First-principles data

DFT (r2SCAN) run on Ca2In5Bi (Pbam) finished: ρ_calc = 6.69 g cm⁻³, energy above the convex hull of competing phases = 50 meV per atom, cohesive energy = 2.73 eV/atom, density of states at the Fermi energy = 0.43 per eV per atom
DFT (r2SCAN) run on Zr3NbCo8 (R3m) finished: ρ_calc = 8.46 g cm⁻³, energy above the convex hull of competing phases = 58 meV per atom, cohesive energy = 5.27 eV/atom, density of states at the Fermi energy = 0.78 per eV per atom
r2SCAN+rVV10 run on Ca5P3F (P63/mcm) finished: ρ_calc = 2.75 g cm⁻³, energy above the convex hull of competing phases = -24 meV per atom, cohesive energy = 4.37 eV/atom
DFT (PBEsol) run on La2Te (R-3m) finished: ρ_calc = 6.11 g cm⁻³, energy above the convex hull of competing phases = 253 meV per atom, density of states at the Fermi energy = 0.90 per eV per atom
DFT (r2SCAN) run on MgCdSe2 (Pna21) finished: ρ_calc = 4.44 g cm⁻³, cohesive energy = 3.08 eV/atom
DFT (r2SCAN) run on SrPd4Si2 (P42/mnm) finished: ρ_calc = 7.96 g cm⁻³, energy above the convex hull of competing phases = 45 meV per atom, cohesive energy = 4.64 eV/atom, density of states at the Fermi energy = 0.52 per eV per atom
vdW-DF-cx run on Li4Ca3 (P-6m2) finished: ρ_calc = 1.13 g cm⁻³, energy above the convex hull of competing phases = 70 meV per atom, density of states at the Fermi energy = 0.62 per eV per atom
DFT (r2SCAN) run on Sc6WO12 (R-3) finished: ρ_calc = 4.98 g cm⁻³, energy above the convex hull of competing phases = -10 meV per atom, cohesive energy = 7.03 eV/atom
DFT (r2SCAN) run on Ca3(BO3)As (P63/mmc) finished: ρ_calc = 3.12 g cm⁻³, energy above the convex hull of competing phases = -28 meV per atom, cohesive energy = 5.61 eV/atom
DFT (r2SCAN) run on Ti3PO2 (P-3m1) finished: ρ_calc = 4.91 g cm⁻³, energy above the convex hull of competing phases = 359 meV per atom, cohesive energy = 5.80 eV/atom, density of states at the Fermi energy = 0.48 per eV per atom
r2SCAN+U run on PdMoO4 (P-1) finished: ρ_calc = 5.86 g cm⁻³, energy above the convex hull of competing phases = 70 meV per atom
DFT (r2SCAN) run on Nb2V3Si4 (P21/c) finished: ρ_calc = 5.97 g cm⁻³, energy above the convex hull of competing phases = -8 meV per atom, cohesive energy = 5.71 eV/atom, density of states at the Fermi energy = 0.69 per eV per atom
r2SCAN+D4 run on W2O3I4 (C2/m) finished: ρ_calc = 6.55 g cm⁻³, energy above the convex hull of competing phases = 11 meV per atom, density of states at the Fermi energy = 0.29 per eV per atom
rev-vdW-DF2 run on beta-GaS (P63/mmc) finished: ρ_calc = 3.87 g cm⁻³, energy above the convex hull of competing phases = -91 meV per atom; vs experiment: density 3910 kg/m³
r2SCAN+rVV10 run on HgGeTe (Imm2) finished: ρ_calc = 7.27 g cm⁻³, energy above the convex hull of competing phases = 90 meV per atom, cohesive energy = 2.45 eV/atom, density of states at the Fermi energy = 0.01 per eV per atom
DFT (r2SCAN) run on K2CuP (Cmcm) finished: ρ_calc = 2.76 g cm⁻³, energy above the convex hull of competing phases = -28 meV per atom, cohesive energy = 2.69 eV/atom
DFT (r2SCAN) run on ordered Ge0.25Si0.75O2 (P3221) finished: ρ_calc = 3.07 g cm⁻³, energy above the convex hull of competing phases = 22 meV per atom, cohesive energy = 6.08 eV/atom
DFT (r2SCAN) run on Sc2Co (I4/mcm) finished: ρ_calc = 4.40 g cm⁻³, energy above the convex hull of competing phases = 63 meV per atom, density of states at the Fermi energy = 0.97 per eV per atom
r2SCAN+rVV10 run on CrSCl (Pmmn) finished: ρ_calc = 3.32 g cm⁻³, energy above the convex hull of competing phases = 0 meV per atom, cohesive energy = 4.01 eV/atom
DFT (r2SCAN) run on ZnGaAsS (R3m) finished: ρ_calc = 4.72 g cm⁻³, energy above the convex hull of competing phases = 40 meV per atom, cohesive energy = 3.21 eV/atom
DFT (r2SCAN) run on NdRu2B2 (Fddd) finished: ρ_calc = 8.26 g cm⁻³, energy above the convex hull of competing phases = -61 meV per atom, density of states at the Fermi energy = 0.39 per eV per atom
DFT (r2SCAN) run on InIrO4 (P21/c) finished: ρ_calc = 8.74 g cm⁻³, energy above the convex hull of competing phases = 24 meV per atom, cohesive energy = 4.70 eV/atom, density of states at the Fermi energy = 0.16 per eV per atom
DFT (r2SCAN) run on Pt3Ag4 (R-3m) finished: ρ_calc = 14.95 g cm⁻³, energy above the convex hull of competing phases = 0 meV per atom, cohesive energy = 4.15 eV/atom, density of states at the Fermi energy = 0.37 per eV per atom
r2SCAN+rVV10 run on InSnTe (R-3m) finished: ρ_calc = 5.58 g cm⁻³, energy above the convex hull of competing phases = 16 meV per atom, cohesive energy = 3.15 eV/atom